Computed values

amorphous In-Ga-O with In:Ga = 2:1, O atom (neighbours Ga at 1.97 Å (which has 5 O), In at 2.17 Å (6 O), Ga at 2.18 Å (5 O), In at 2.19 Å (7 O)), defect-free, quenched sample 5, 1 eV broadening, energy scale calibrated to ZnO's measured peak by r2SCAN with half a core hole (remark: such values missed their lab check; a learned potential made the glass) → O K-edge absorption onset at a cross section of 0.25 Mb 531.73 eV, intensity-weighted mean energy of the O K-edge absorption (528–548 eV) 538.82 eV, energy position of peak 1 of 4 in the O K-edge X-ray absorption near-edge structure 533.6 eV, energy of the 2nd of 4 peaks in the O K-edge XANES 536.5 eV, energy position of peak 3 of 4 in the O K-edge absorption spectrum 538.7 eV, 4th peak energy in O K-XANES (of 4 peaks) 541.2 eV
elementary step SiH₃N(CH₃)₂* → N(CH₃)₂* + SiH₃* over the Si termination of TaSi₂(101̄2) in the presence of preadsorbed fluorine (15.7 atoms/nm²), 1.53 nm² cell by optB88-vdW//rev-vdW-DF2 (remark: the same calculation in rev-vdW-DF2 missed its lab check on clean surfaces' barriers; the layer has a lower arrangement that the search missed; the barrier may be too high, as the path starts above the reactants' lowest state; the surface itself rearranges; counts from the reactant's rearranged layer; the top may be too high, as its layer is in a higher form than the reactant's; the search may have missed a lower arrangement of the layer; may include a further rebuilding of the surface; only an estimate, as no saddle converged; it binds differently on the clean surface) → transition-state energy relative to that on the clean surface, both referenced to the gas phase 2.24 eV
Ti(CH₃)Cl₂ + CH₃Cl abstraction channel of the gas-phase Ti(CH₃)Cl₃ + CH₃ reaction by transition-state theory with Eckart tunneling on PBE0-D3(BJ)//ωB97X-D3(BJ) (remark: not checked against measurements) → log10 k_HPL at 100 °C (k in cm³/molecule/s) -19.0, log10 k_HPL at 200 °C (k in cm³/molecule/s) -17.6, log10 k_HPL at 300 °C (k in cm³/molecule/s) -16.6, log10 k_HPL at 400 °C (k in cm³/molecule/s) -16.0
clean silicon (111) surface with its 2×2 adatom–rest-atom reconstruction, C atom (in C2H6Ga; bonded to 3 H and Ga; one of 2 alike) of reacted GaMe3 (split into C2H6Ga (on Si) and CH3 (on Si)), coverage 0.65 per nm² by PBEsol ΔSCF on r2SCAN+rVV10 geometries (remark: not checked against measurements; the real surface's full reconstruction is left out; other products may be lower) → chemical shift ΔEb of the C 1s core level relative to C with 3 H and one Ga as bonded neighbours in an isolated Ga(CH3)3 molecule -0.94 eV
(110)-oriented germanium in which every top surface atom carries one H atom, etch step (*Ge)(*GeH)2Ge(OH) + H2O(g) + NH3(g) → (*Ge)(*GeH)Ge(OH)2 + *GeH2 + NH3(g) (H2O breaking the Ge-Ge chain bond, with NH3 as the proton's relay), 1.36 nm² cell by r2SCAN+rVV10 (remark: its k-points omit Γ, so the gap may be too wide) → lowest unoccupied orbital energy ε_LUMO of the slab relative to E_vac (post-step, any volatile product removed) -3.06 eV
amorphous Ga-Zn-O with Ga:Zn = 2:1, Zn atom (bonded to 4 O; 3.37 Å from the defect) at an O vacancy holding one H (charge +1; as H on metal; the missing O was bonded to 2 Ga and 2 Zn; nearest metals Zn at 1.9 Å, Ga at 1.9 Å, Zn at 2.4 Å, Ga at 2.4 Å and Zn at 3.4 Å) by r²SCAN (remark: not checked against measurements; a learned potential made the glass; without the cell's charged background, about 0.2 eV higher per unit of positive charge; with the core hole its sign may differ) → initial-state Zn 1s core-level binding energy shift relative to the Zn average in the defect-free film 0.17 eV, initial-state contribution to the Zn 1s binding energy shift, referenced to the same atom with no defect present 0.14 eV
CH₂OH on PF₃/Mo(110) at a precoverage of 3.6 PF₃/nm², 1.12 nm² cell by rev-vdW-DF2 (remark: this method missed its lab check on clean surfaces) → formation energy taking CH₄(g), H₂O(g) and H₂(g) as reference states 0.24 eV, adsorption energy penalty vs. the clean surface (positive = weaker binding) -0.23 eV
OH-terminated α-cristobalite SiO₂(101) with 4.9 single Si-OH groups per nm², band of the bend of OH bonded to Si (one mode per cell) at the reacting site before the step Hf-O-H* + SiH(NMe2)3 → Hf-O-SiH(NMe2)2* + HNMe2 (earlier: HfCl4 binds at O-H and loses Cl as HCl, then H2O replaces the grafted group's Cl with OH, releasing HCl (three times)), 1.6 nm² cell by r2SCAN+rVV10 (remark: not checked against measurements) → infrared band strength per cell for out-of-plane polarisation 34 km/mol
gas-phase reaction Rh(Me-amd)(CO)₂ + CH₃OH → RhH(Me-amd)(CH₃O)(CO)₂, Me-amd: N,N'-dimethylacetamidinate by PW6B95-D3(BJ)//ωB97X-D3(BJ) (remark: the same calculation in ωB97M-V missed its lab check on activation energies) → enthalpy of the singlet transition state relative to the separated reactants at 298 K 179.7 kJ mol⁻¹
the reaction Mo(N(CH3)2)2* → Mo(N(CH3)2)* + N(CH3)2* on Si-terminated Mo5Si3(110) by RPBE//rev-vdW-DF2 → energy barrier for the surface reaction from the adsorbed initial state 0.12 eV
Pt (isolated adatom) on HfO₂ (monoclinic, bare (1̄11) face) by transition-state theory on PBEsol with r2SCAN+rVV10's prefactor (remark: the same calculation in r2SCAN+rVV10 missed its lab check on barriers; the adatom is metastable, as it's lower once it enters or rearranges the surface) → Γ_hop per path in the easiest direction at 25 °C 2.3e-06 s⁻¹, Γ_hop per path in the easiest direction at 100 °C 0.012 s⁻¹, Γ_hop per path in the easiest direction at 250 °C 210 s⁻¹, Γ_hop per path in the easiest direction at 400 °C 47000 s⁻¹
amorphous Ga-Zn-O with Ga:Zn = 1:5, Zn atom (neighbours O at 1.94, 2.03, 2.05 and 2.18 Å; nearest metal Zn at 2.94 Å; 5.17 Å from the defect) at an O vacancy holding one H (charge 0; as H on metal; the missing O was bonded to 2 Ga and 1 Zn; nearest metals Ga at 1.8 Å, Ga at 1.8 Å, Zn at 1.9 Å, Zn at 3.3 Å and Zn at 3.4 Å) by r²SCAN (remark: not checked against measurements; a learned potential made the glass; it may ionize in a larger cell; the isotropic part lacks core polarization; this form is never the stable one in HSE06) → isotropic ⁶⁷Zn hyperfine coupling constant 12.3 MHz, ⁶⁷Zn hyperfine tensor eigenvalue closest to zero 11.6 MHz, ⁶⁷Zn HFC tensor principal value of intermediate magnitude 11.8 MHz, largest-magnitude principal value of the ⁶⁷Zn hyperfine tensor 13.5 MHz
the second transition state in the aqueous cleavage of the Ge-H bond of GeH(GeH3)2-H (a cluster model of germanium) by NH2O⁻, 3 further explicit waters, etchant at 1 mol/L, associative path; at this point: Ge-H breaks and 2 H transfers by B3LYP-D4/C-PCM → Ge–H(leaving group) distance 2.193 angstrom, abs(ν_imag) 807 cm-1
Ir(111), with a quarter layer of O in fcc hollows (2×2), I atom (bonded to 3 Ir of the surface) of reacted TiI4 (split into I3Ti (on Ir and O) and I (on Ir)), coverage 0.98 per nm² by r2SCAN on r2SCAN+rVV10 geometries (remark: other products may be lower) → ground-state q_Bader(I) 0.10 e, Q_Bader of I (final state, incl. core-hole charge) 0.21 e, Bader electrons gained by the adsorbate upon core-hole creation (overestimates the charge transfer) 0.92
polar orthorhombic (Pca21) Hf₀.₅Zr₀.₅O₂ with Y on 12.5% of the cation sites and W on 6.25% of the cation sites, stress-free, one quasi-random Hf13Zr13Y4W2O64 cell, uniform polarization reversal with the polar and spacer layers swapping roles by r2SCAN+rVV10 → transition-state cell volume normalised by the number of cation sites 34.49 Å^3, calculated energy gap (at the transition state) 2.90 eV
InGaAs₂, PKA on the Ga sublattice, CuAu-ordered zinc blende structure, bonded to 4 As, 144-atom cell at 0 K, kicked along [0.33 -1 -0.5], 25° from pointing at a bonded neighbour, on a line that passes 1.0 Å from the As atom 2.3 Å ahead by r2SCAN molecular dynamics (remark: not checked against measurements; the damage lies in a narrow window, as a stronger kick left none; from the kinematics of one head-on collision with a free atom) → kinematic threshold energy Eth of incident Xe ions for any lasting lattice damage 12.6 eV, minimum incident electron energy to transfer the threshold displacement energy (any surviving defect) 284 keV
subsurface interstitial F under the Si/Ti-terminated Ti5Si3(0001) surface, the most weakly bound atom of an adsorbed layer of 4.2 F atoms/nm² (2 per cell), with the others left on the surface, most stable site 2.15 to 4.3 Å deep by rev-vdW-DF2 (remark: this method missed its lab check on pure metals) → energy referenced to fluorine adsorbed on the surface 0.05 eV
a Ga dangling bond (backed by three N) with added SH near the interface of Si3N4 on the polar faces of GaN, 0.6 Å into the GaN from interface 1, the Ga face, (0001), of GaN against Si3N4 by HSE (remark: one site in one model; the passivant also bonds to other atoms; the defect moves or rebonds away from this site; its depth differs with its charge; this method missed its lab check) → isotropic 14N hyperfine splitting constant of the atom bearing the most spin density, in the +1 charge state 24.0 MHz
amorphous phase of In-Ga-Zn-O with 2:1:3 cation stoichiometry, Zn atom (bonded to 4 O; 3.03 Å from the defect) at an O vacancy holding two H (charge 0; as two H on metals; the missing O was bonded to 3 In and 1 Zn; nearest metals In at 2.0 Å, In at 2.1 Å, Zn at 2.5 Å, In at 2.6 Å and Zn at 3.2 Å) by LAK on r2SCAN geometries (remark: such values missed their lab check; a learned potential made the glass) → electric quadrupole interaction constant C_Q(⁶⁷Zn) -24.6 MHz
tantalum diboride (TaB₂) (space group #191), Hf diffusing by the vacancy mechanism, on Ta's site, paired with a vacancy of Ta by PBEsol on r2SCAN geometries (remark: the same calculation in r2SCAN missed its lab check) → activation energy of diffusion at a fixed vacancy concentration 6.65 eV
dissociation of adsorbed CH₃F into CH₃* and F* on Al-terminated Ni₂Al₃(101̄1) by rev-vdW-DF2 (remark: not checked against measurements) → reaction energy with each species adsorbed separately -3.02 eV
gas-phase dissociation GaCl2(iPr-amd) → GaCl2 + iPr-amd, iPr-amd: N,N'-diisopropylacetamidinato by PBE0-D3(BJ)//ωB97X-D3(BJ) (remark: not checked against measurements) → BDE(0 K) 4.17 eV
platinum (Pt) (space group #225), kink on the close-packed B-type step (triangular microfacet) on the (111) surface, unreconstructed, from the vicinal (13 15 7) surface with kinks 9.7 Å apart and terraces 8.0 Å wide by GGA-PBEsol → kink relaxation energy (unrelaxed minus relaxed) -12 meV, number of missing neighbors within 3.32 Å per kink, in excess of those of the straight step 1
polar orthorhombic (Pca21) Hf₀.₅Zr₀.₅O₂ with Mg on 6.25% of the cation sites and W on 6.25% of the cation sites, stress-free, one quasi-random Hf14Zr14Mg2W2O64 cell by r²SCAN (remark: not checked against measurements) → B_VRH 186 GPa, shear modulus (Voigt–Reuss–Hill average) 101 GPa
perovskite SrHfO₃ with 2 Na substituting for Sr and 1 O vacancy per 8 formula units, lowest arrangement found, stress-free, space group Pm, pseudocubic axes a ≤ b ≤ c by GGA-PBEsol (remark: the same calculation in PBEsol on the r2SCAN+rVV10 structure missed its lab check) → optical relative permittivity parallel to a 4.30, ε^∞_bb 4.31, optical dielectric constant along the c axis 4.23
amorphous In-Zn-O with In:Zn = 2:1, In atom (with a share of the trapped electrons; neighbours O at 2.06, 2.13, 2.19 and 2.28 Å; nearest metal In at 2.78 Å; 1.75 Å from the defect) at an O vacancy holding one H (charge -1; as H on metal; the missing O was bonded to 3 In; nearest metals In at 1.7 Å, In at 1.9 Å, In at 2.2 Å, In at 3.3 Å and In at 3.7 Å) by HSE06 on r2SCAN geometries (remark: such values missed their lab check, which had only other elements; a learned potential made the glass; it may ionize in a larger cell; metals trap two of the electrons, and in HSE06 such forms are almost never as stable as charge +1; the sign means little, as η is near 1) → quadrupole coupling constant C_Q of ¹¹⁵In -139 MHz, quadrupolar asymmetry parameter ηQ 0.90
AlCl3 adsorbed on Al/Co-terminated CoAl(110) precovered with 6.6 Cl per nm², 0.91 nm² cell by RPBE//rev-vdW-DF2 (remark: the same calculation in rev-vdW-DF2 missed its lab check on clean surfaces; the layer rearranges into a higher form than its reference, and a lower one may exist; an adsorbed state may be short-lived) → adsorption energy E_ads (negative = bound) 0.52 eV
niobium trialuminide (NbAl₃) (space group #139), Ge diffusing by the vacancy mechanism, on Al's site, paired with a vacancy of Al, rich limits set by the pure elements or spontaneous vacancies, ignoring other compounds by r²SCAN (remark: this method missed its lab check; diffusion in real samples may be far faster) → activation energy of diffusion with equilibrium vacancies, Nb-rich 2.63 eV, activation energy of diffusion with equilibrium vacancies, Al-rich 3.27 eV
amorphous In-Ga-Zn oxide (In:Ga:Zn = 3:1:2), O atom (bonded to 1 In, 2 Ga and 1 Zn; 2.49 Å from the defect) at an O vacancy with one H 2.3 Å away (charge -1; as H on metal; the missing O was bonded to 3 In and 1 Ga; the metals nearest to the vacant site are Ga at 1.8 Å, In at 2.1 Å, In at 2.3 Å, In at 2.7 Å and Zn at 3.0 Å) by LAK on r2SCAN geometries (remark: such values missed their lab check; a learned potential made the glass; the structure isn't a minimum in HSE06; it may ionize in a larger cell; metals trap two of the electrons, and in HSE06 such forms are almost never as stable as charge +1) → C_Q(¹⁷O) -3.54 MHz
Pd3 cluster on Ti(0001), lowest form found, unreacted with the surface by RPBE (remark: the same calculation in r2SCAN+rVV10 missed its lab check; the slab's magnetism may be an artefact) → energy per atom to break the cluster up completely into isolated adatoms on the surface 0.06 eV, adatom detachment energy (one atom, final state an isolated adatom) 0.11 eV, per-atom atomisation energy of the adsorbed cluster into gas-phase atoms, leaving the clean slab 4.29 eV
cubic diamond (Fd-3m) with 1.56% substitution of C by Te (dopant density 2.8×10²¹ cm⁻³), periodic array of neutral dopants, at the undoped r2SCAN lattice, site symmetry 3m, no spin-orbit coupling by TASK on r2SCAN geometries (remark: not checked against measurements; another form is close in energy, and other methods may prefer it; one dopant per cell can't show mixed charge states) → number of free carriers each dopant contributes to the host bands 0.00
elementary step Al(N(CH₃)₂)F* → AlF* + N(CH₃)₂* on Al-terminated D0_23 ZrAl₃(110) by RPBE//rev-vdW-DF2 (remark: this method puts whole depositions too far uphill) → reaction energy with each species adsorbed separately 0.08 eV